Calculations on a C atom (bonded to N and 3 C) of intact adsorbed tBuNH2 on adsorbate-free Ru(0001) (coverage 0.99 per nm²) with r2SCAN+rVV10 yield a bond length C-N of 1.50 Å, a shortest bond length C-C of 1.52 Å, a longest bond length C-C of 1.53 Å and a height above the adsorbate-free surface's top heavy atom of 3.3 Å.

Calculations on polar Pca2₁ Hf0.5Zr0.5O2 with cation-site Y and anion-site H fractions of 3.12% and 1.56% respectively (stress-free, one quasi-random Zr16Hf15YO63H cell, single domain, axis 1 the long one and 3 along the polarization as counted from fluorite) with r2SCAN+rVV10 (remark: not checked against measurements) yield a piezoelectric constant e33 of -1.49 C/m², a piezoelectric constant e31 of -1.52 C/m², a piezoelectric constant e32 of -1.63 C/m², a piezoelectric constant e15 of -0.22 C/m² and a piezoelectric constant e24 of 0.66 C/m².

With r2SCAN with a full core hole, we obtain for an O atom (neighbours Ga at 1.80 Å (which has 4 O), Ga at 1.89 Å (6 O), Ga at 2.14 Å (6 O)) in Ga2O3 with an amorphous structure (defect-free, quenched sample 4, 1 eV broadening, energy scale calibrated to ZnO's measured peak) (remark: such values missed their lab check; a learned potential made the glass) an onset of the O K-edge absorption (where the cross-section reaches 0.25 Mb) of 532.42 eV, a centroid of the O K-edge absorption (over 528 to 548 eV) of 538.73 eV, a peak energy of the O K-edge absorption (1st of 2 peaks) of 534.6 eV and a peak energy of the O K-edge absorption (2nd of 2 peaks) of 538.9 eV.

With rev-vdW-DF2, we obtain for a 5-layer stack of BN in Ab Bc Ca Bc Ca stacking (sites lettered from the bottom, anions in capitals) (remark: not checked against measurements) a mean electrostatic potential at layer 2's atoms minus layer 1's (from the bottom) of 163.1 mV, a mean electrostatic potential at layer 3's atoms minus layer 2's (from the bottom) of 137.2 mV, a mean electrostatic potential at layer 4's atoms minus layer 3's (from the bottom) of -131.8 mV and a mean electrostatic potential at layer 5's atoms minus layer 4's (from the bottom) of 102.8 mV.

Calculations on electron-impact cracking of SnH3Cl gas to SnH2Cl⁺ + H + 2e⁻ with PBE0-D3(BJ)//ωB97X-D3(BJ) (remark: not checked against measurements) yield a thermochemical threshold energy at 0 K of 10.88 eV.

Calculations on gaseous MoMeF4 (name: tetrafluoro(methyl)molybdenum) with CCSD(T)//ωB97X-D3(BJ) (remark: not checked against measurements; a ground state's spin is unsure) yield an adiabatic ionization energy of 9.30 eV.

With r2SCAN-D4//PBE0-D3(BJ), we obtain for the gas-phase reaction Se(NHMe)2 → SeH(NHMe) + HN=CH2 (remark: not checked against measurements) an activation enthalpy at 298 K (one step) of 172.1 kJ/mol.

With r2SCAN+rVV10, we obtain for the reaction Zr(C2H5)* + F* + C2H6(g) → Zr(C2H5)2* + HF(g) at a top Zr atom (originally bonded to 6 F) on β-ZrF4 (100) facet (1.54 nm² cell) (remark: not checked against measurements) a reaction energy of the ligand's uptake of 2.77 eV.

Calculations on B at the Σ9 (114)[1-10] symmetric tilt grain boundary in bcc Mo (one solute atom per 0.84 nm²) with r2SCAN meta-GGA (remark: this method missed its lab check) yield a segregation energy from an interstitial site in bulk Mo (negative if bound) (most stable site) of -3.45 eV.

With TASK on r2SCAN geometries, we obtain for the 3C polytype of SiC (F-43m) with aluminum substituting for 3.12% of the carbon at a dopant density of 1.5×10²¹ cm⁻³ (periodic array of neutral dopants, at the undoped r2SCAN lattice, no spin-orbit coupling) (remark: not checked against measurements; the valence band edge is ill-defined) a theoretical mean energy of the second-lowest minority-spin impurity band in the gap (above the valence band edge) of 1.43 eV, a theoretical bottom of the second-lowest minority-spin impurity band in the gap (above the valence band edge) of 1.32 eV, a theoretical top of the second-lowest minority-spin impurity band in the gap (above the valence band edge) of 1.61 eV, a filling of the second-lowest minority-spin impurity band in the gap of 52 %, a share on Al of the second-lowest minority-spin impurity band in the gap of 20 % and a share on Al's neighbors of the second-lowest minority-spin impurity band in the gap of 30 %.

With r2SCAN-D4//ωB97X-D3(BJ), we obtain for the gas-phase dissociative ionization e⁻ + Cu(OH)(Me-amd) → Cu(OH)⁺ + Me-amd + 2 e⁻ (Me-amd: N,N'-dimethylacetamidinato) (remark: not checked against measurements) a thermochemical threshold energy at 0 K of 12.08 eV.

With rev-vdW-DF2, we obtain for N2 on unpassivated, bare Ir(111) (coverage 0.98 per nm², intact) a shortest bond from adsorbate N to surface Ir of 1.93 Å.

Calculations on Cu3Sn intermetallic [P6_3/mmc] (averaged over orientations, single crystal with fully diffuse surfaces) with RPBE + a Boltzmann size-effect model (remark: not checked against measurements; its bulk resistivity comes from a calculation that missed its lab check) yield a thin-film resistivity at 295 K (5 nm thick) of 18.3 μΩ cm, a thin-film resistivity at 295 K (10 nm thick) of 13.6 μΩ cm, a thin-film resistivity at 295 K (20 nm thick) of 11.0 μΩ cm and a thin-film resistivity at 295 K (50 nm thick) of 9.44 μΩ cm.

With TASK, we obtain for boron replacing a dangling-bond silicon atom back-bonded to three carbon atoms close to the interface of SiO2 with the polar surfaces of 4H-SiC (0.8 Å into the 4H-SiC from interface 1, the Si face, (0001), of 4H-SiC against SiO2) (remark: one site in one model; one charge is only metastable; the same calculation in HSE06 missed its lab check) a transition level above valence band of 4H-SiC (0/-1) of 3.05 eV and a transition level above valence band of 4H-SiC (-1/-2) of 3.50 eV.

With DFT (PBEsol), we obtain for Hf0.5Zr0.5O2:Ni (Pca2₁, 9.38% cation-site substitution, 4.69% of O sites vacant for charge balance) (stress-free, one quasi-random Zr15Hf14Ni3O61 cell, uniform polarization reversal with oxygen crossing the cation planes, through Pbcm) (remark: not checked against measurements) a switching barrier of 140.6 meV per formula unit, an energy of the reversed state relative to the start, with the dopants left in place of 37.8 meV per formula unit and a spontaneous polarization (half the charge switched along c) of 71.0 μC/cm².

With B3LYP-D4/C-PCM with no outer waters, we obtain for aqueous [Hf(C2H3O2)(OH)3(H2O)2] (distorted octahedral, singlet, ligand bound by 1 carboxyl O; ligand, in any protonation state: acetate) a O-H bond length of the most positive H of 0.971 Å, a zero-point energy of 353.9 kJ/mol and a coordination number of Hf of 6.

With r2SCAN-D4/SMD//B3LYP-D4 with no outer waters, we obtain for [Co(H2O)6]³⁺(aq) + C2O4²⁻(aq) ⇌ [Co(C2O4)(H2O)4]⁺(aq) + 2 H2O (ligand, in any protonation state: oxalate) (remark: the same calculation in ωB97M-V/SMD missed its lab check; the method's mean absolute error on like measurements is 8.8 log units) a log10 of the binding constant at 25 °C of 32.3.

Calculations on interstitial H in amorphous Ga-Zn oxide (Ga:Zn = 1:1) with HSE06 (relaxed in HSE06) (remark: a learned potential made the glass; not checked against measurements; leaves out levels buried in the valence band; some of its traps are shallow in r2SCAN, and may ionise in a larger cell) yield a standard deviation over sites of the filled Kohn-Sham defect level (charge -1, as a hydroxyl beside two trapped electrons) of 0.37 eV.

With HSE06//r2SCAN+rVV10, we obtain for the reaction H2O(g) → O(surface) + H2(g) on 2×1 dimer-reconstructed (100) face of Si0.5Ge0.5, with one H bonded to each dimer atom, once it has adsorbed 0.8 × 10¹⁴ O cm⁻² (1.23 nm² cell) (remark: r2SCAN+rVV10 missed its lab check on metals; a rebuilt layer, which a real surface needn't reach; one random arrangement of the alloy) a mean reaction energy (from zero up to this coverage) of -0.80 eV.

With ωB97M-V//r2SCAN+rVV10, we obtain for the reaction O-Co(C5H5)* + H2O → O-Co(OH)* + CpH (co-reactant's ligand exchange; following O-H* + CoCp2 → O-Co(C5H5)* + CpH; the grafted Co is bonded to one O and one OH of the surface) on α-cristobalite SiO2(101) surface with a single-silanol density of 4.9 nm⁻² (1.63 nm² cell) (remark: not checked against measurements; its electronic state is in doubt; the reference surface isn't in its lowest form; the reference surface relaxed to a lower form) an adsorption energy before reaction (negative if bound) of -0.57 eV.

With ωB97M-V//ωB97X-D3(BJ), we obtain for gaseous Si(iBu)F3 (name: trifluoro(isobutyl)silane) (remark: not checked against measurements; the ion is at best metastable) an anion vertical detachment energy of 1.59 eV.

With ωB97M-V//ωB97X-D3(BJ), we obtain for the gas-phase unimolecular decomposition of the CF2BrCF2Br cation to CF2BrCF2 + Br⁺ (parent molecule: 1,2-dibromotetrafluoroethane) (remark: not checked against measurements) a dissociation energy at 0 K of 4.00 eV.

Calculations on the wet-etch step in which HF in water breaks the Si-O bond of SiF3-OGe(OH)3 (cluster model of the oxide formed on SiGe) (3 further explicit waters, etchant at 1 mol/L, associative path) with ωB97M-V/SMD//B3LYP-D4 (remark: this method missed its lab check) yield an electronic energy of the third intermediate relative to the separated reactants (adduct) of -83.5 kJ/mol, an electronic energy of the fourth transition state relative to the separated reactants (H transfer) of -58.6 kJ/mol, an electronic energy of the fourth intermediate relative to the separated reactants (adduct) of -57.7 kJ/mol, an electronic energy of the fifth transition state relative to the separated reactants (Si-O breaks) of -56.0 kJ/mol and an electronic energy of the product complex relative to the separated reactants of -72.5 kJ/mol.

Calculations on gaseous HfCp(OH)3 (name: (cyclopentadienyl)trihydroxohafnium) with B2GP-PLYP-D3(BJ)//ωB97X-D3(BJ) (remark: not checked against measurements) yield a vertical ionization energy of 9.08 eV and an adiabatic ionization energy of 8.29 eV.

With r2SCAN meta-GGA, we obtain for an O atom (bonded to 1 In, 1 Ga and 2 Zn; 2.90 Å from the defect) at interstitial H (charge -1; as H on metal; nearest metals Zn at 1.7 Å, In at 1.9 Å, In at 2.6 Å, Zn at 2.7 Å and In at 3.0 Å) in amorphous mixed oxide of indium, gallium and zinc in the atomic proportions 2:1:1 (remark: such values missed their lab check; a learned potential made the glass; usually not the lowest form at this charge) a quadrupole coupling C_Q of ¹⁷O of 3.88 MHz and a field-gradient asymmetry η of 0.15.

Calculations on the reaction Si-H + HBr → Si-Br + H2 of one molecule with one Si-H bond in amorphous hydrogenated silicon carbonitride (a-SiCN:H) containing 39 at.% hydrogen (Si36N22C28H54 model) (at the bond with the lowest transition state found) with rev-vdW-DF2 on r2SCAN+rVV10 geometries (remark: barely checked against measurements; the glass is a bond-switching model; probably about 0.2 eV too low, to judge by coupled cluster on molecules) yield an activation barrier (from the molecule's lowest state beside the bond) of 0.66 eV.

Calculations on gaseous Zr(vinyl)4 with PBE0-D3(BJ) yield a Zr-C distance (centre to ligand) of 2.191 Å, an intrinsic atomic orbital charge on the central Zr of 1.28 e and a Bader charge on the central Zr of 2.23 e.

With ωB97M-V//ωB97X-D3(BJ), we obtain for WO(OH)⁺ formation via neutral loss of OH from WO(OH)2⁺ in the gas phase (remark: not checked against measurements) a dissociation energy at 0 K of 5.50 eV.

Calculations on the reaction NH* → H* + N* on Si-terminated Mo3Si(110) with rev-vdW-DF2 (remark: not checked against measurements) yield a reaction energy (each species adsorbed separately) of 0.76 eV.

Calculations on the isolated neutral Se–Se diatomic system (lowest electronic state found, relative to the separate atoms) with scalar-relativistic ωB97M-V (remark: not checked against measurements) yield an interaction energy (2 Å apart) of -3.001 eV.

Calculations on off-center N on Si's site in NiSi [Pnma] with PBEsol + defect scattering theory (remark: not checked against measurements) yield a residual resistivity in the dilute limit (averaged over directions) of 31.3 μΩ cm per at.%.

Calculations on an isolated pair of neutral B and Ar atoms (lowest electronic state found, relative to the separate atoms) with scalar-relativistic MP2 (remark: not checked against measurements) yield an interaction energy (2.2 Å apart) of 0.577 eV, an interaction energy (2.4 Å apart) of 0.311 eV, an interaction energy (2.6 Å apart) of 0.152 eV, an interaction energy (2.8 Å apart) of 0.063 eV and an interaction energy (3 Å apart) of 0.017 eV.